Calculated properties

half-Heusler titanium cobalt antimonide / GW (G₀W₀@PBE) / calculated band-gap energy 1.44 eV
MgCdTe2 in P-4m2, at 0.5 GPa / M05 / calculated band-gap energy 3.42 eV
LaYAuPd in F-43m / HSE06 / calculated band-gap energy 0.00 eV
MgMnSr$_{2}$O$_{2}$Se$_{2}$ in Cm, #8 / r²SCAN / calculated band-gap energy 2.42 eV
LiZn2ScO4 in I-42m / HSE06 / calculated band-gap energy 4.32 eV
intermetallic RuCd$_{2}$ in I4/mcm, #140, same cell size and shape as RuSn$_{2}$ / r2SCAN+D3(BJ) / calculated band-gap energy 0.00 eV
intermetallic K$_{4}$CdBi$_{2}$ in R$\bar{3}$m, #166 / HSE06 / calculated band-gap energy 0.87 eV
Sn$_{2}$CdBeSbAs$_{3}$ in Cm, #8, (001) in-plane biaxial strain of -1.2% / HSE06 (remark: doubtful: the gap is so narrow that the bands may be crossed or inverted) / calculated band-gap energy 0.14 eV